Formula  Space group  System  Theory  Remark  Result
trigonal In2AlAs2Sb (11-20) surface  No. 156  thickness t = 4.3 Å  HSE06  -  electron affinity 3.39 eV
trigonal ordered WSe1.5Te0.5  No. 156  -  SCAN  -  calculated widest gap near the Fermi level 1.002 eV; calculated gap between filled and empty levels 1.002 eV
VCr2Se2Te4  C2/m  sheet, 2 layers  rVV10  -  cleavage energy 0.55 J/m2
rhombohedral VTaC2 (11-20) surface  No. 166  thickness t = 9.2 Å  PBE  -  work function 4.13 eV
rhombohedral MgScAlO4  No. 160  Al(Sc)⁰ center, 28-site supercell, all Δμ = 0 relative to the elemental phases  SevenNet-l3i5 (machine-learned potential)  -  formation energy 2.05 eV
rhombohedral Zn2SnGeO6  No. 146  -  PBEsol  -  volume 10.9 Å³/atom
orthorhombic TiMo (010) surface  No. 65  thickness t = 11.7 Å  PBE+D2  -  work function 4.58 eV
monoclinic Cd5HgS6 (010) surface  No. 8  thickness t = 18.9 Å  PBE0@PBE  -  calculated smallest direct gap 2.638 eV
awaruite (Ni3Fe)  -  (111) slab, thickness t = 8.1 Å  PBEsol  doubtful  spin polarisation near the Fermi level -64.78 %
ZrO2  P42/nmc  (100) surface, 3.6 Å film  r²SCAN  -  ionization energy 6.56 eV
LaYO3  P-3m1  -  HSE06@PBE  -  calculated widest gap near the Fermi level 5.577 eV; calculated gap between filled and empty levels 5.577 eV
cubic sodium tetrathioantimonate (001) surface  No. 217  thickness t = 10.7 Å  r²SCAN  -  electron affinity 3.96 eV